Calculated properties

Calculations on trigonal Li₄Lu₅Po₆Te₄ (space group P3̄m1, no. 164) with r2SCAN+rVV10 yield an enthalpy of formation of -1.22 eV per atom.
With DFT-r2SCAN, we obtain for tetragonal Ni₂Pu₂Sn (space group P4/mbm, no. 127) an enthalpy of formation of -0.40 eV per atom.
With DFT-r2SCAN, we obtain for rhombohedral InLiO₂ (space group R3̄m, no. 166) an enthalpy of formation of -1.93 eV per atom.
With r2SCAN+rVV10, we obtain for 3R-CuLaO₂ an enthalpy of formation of -2.50 eV per atom.
Calculations on orthorhombic B₃BiO₆ with DFT-r2SCAN yield an enthalpy of formation of -2.31 eV per atom.
With r2SCAN+rVV10, we obtain for tetragonal N₂Sr₂Zn (space group I4/mmm, no. 139) an enthalpy of formation of -0.77 eV per atom.
Calculations on hexagonal NiPSc (space group P6̄m2, no. 187) with DFT-r2SCAN yield an enthalpy of formation of -1.26 eV per atom.
Calculations on NdBeON (space group P63mc) with DFT-r2SCAN yield an enthalpy of formation of -2.08 eV per atom.
Calculations on monoclinic Ba₂ClF₇Zn₂ (space group P2₁/m, no. 11) with DFT-r2SCAN yield an enthalpy of formation of -3.27 eV per atom.
Calculations on tetragonal CoCuGa₆La₂ (space group P4mm, no. 99) with DFT-r2SCAN yield an enthalpy of formation of -0.55 eV per atom.
Calculations on tetragonal BiLaNTh (space group P4/nmm, no. 129) with DFT-r2SCAN yield an enthalpy of formation of -1.43 eV per atom.
Calculations on cubic Ge₇Ir₃ (space group Im3̄m, no. 229) with DFT-r2SCAN yield an enthalpy of formation of -0.23 eV per atom.
Calculations on Pb2LaO3I (space group P21/m) with HSE06+D3 yield an enthalpy of formation of -1.90 eV per atom.
Calculations on TaTeF2 (space group Immm) with HSE06+D3 yield an enthalpy of formation of -1.98 eV per atom.
With r2SCAN+rVV10, we obtain for HgCd2Cl6 (space group R-3m) an enthalpy of formation of -1.22 eV per atom.
With r2SCAN+rVV10, we obtain for tetragonal Li₃O₄Ta (space group I4/mmm, no. 139) an enthalpy of formation of -2.69 eV per atom.
Calculations on In(OH)3 (space group Cc) with DFT-r2SCAN yield an enthalpy of formation of -1.35 eV per atom. As measured, In(OH)3 (Im-3) has a formation enthalpy of -895 kJ/mol, or -1.33 eV/atom (298 K).
With r2SCAN+rVV10, we obtain for NaIn2Cl3 (space group Cmmm) an enthalpy of formation of -1.35 eV per atom.
Calculations on spinel Al₂CdSe₄ with DFT-r2SCAN yield an enthalpy of formation of -0.92 eV per atom.
With r2SCAN+rVV10, we obtain for cubic Li₃SbSe₄ (space group P4̄3m, no. 215) an enthalpy of formation of -0.80 eV per atom.
With DFT-r2SCAN, we obtain for BaRh2GeSi (space group I4mm) an enthalpy of formation of -0.89 eV per atom.
With DFT-r2SCAN, we obtain for orthorhombic Ga₅La₃SiSr (space group Amm2, no. 38) an enthalpy of formation of -0.74 eV per atom.
Calculations on tetragonal AsLaRhSi₂ (space group I4mm, no. 107) with DFT-r2SCAN yield an enthalpy of formation of -0.89 eV per atom.
With DFT-r2SCAN, we obtain for cubic F₆K₂Si (space group Fm3̄m, no. 225) an enthalpy of formation of -3.42 eV per atom. Experimentally, it has a formation enthalpy of -2956 kJ/mol (298 K).
With DFT-r2SCAN, we obtain for Ga3Al2P5 (space group Cmc21) an enthalpy of formation of -0.60 eV per atom.
Calculations on rhombohedral ordered Na₀.₅Li₀.₅Cl (space group R3̄m, no. 166) with DFT-r2SCAN yield an enthalpy of formation of -2.07 eV per atom.
Calculations on orthorhombic LiOs₃Si₃Ti₂ (space group Amm2, no. 38) with DFT-PBEsol yield an enthalpy of formation of -0.64 eV per atom.
With DFT-r2SCAN, we obtain for alpha-Al₂BaGe₂ an enthalpy of formation of -0.49 eV per atom.
Calculations on cubic Ag₃NbS₄ (space group P4̄3m, no. 215) with DFT-r2SCAN yield an enthalpy of formation of -0.53 eV per atom.
With DFT-r2SCAN, we obtain for rhombohedral Li₂O₅Os (space group R32, no. 155) an enthalpy of formation of -1.45 eV per atom.
With r2SCAN+rVV10, we obtain for rhombohedral CI₁₂Zr₆ (space group R3̄, no. 148) an enthalpy of formation of -1.11 eV per atom.
With r2SCAN+rVV10, we obtain for rhombohedral Ba₃F₂S₂ (space group R3̄m, no. 166) an enthalpy of formation of -3.19 eV per atom.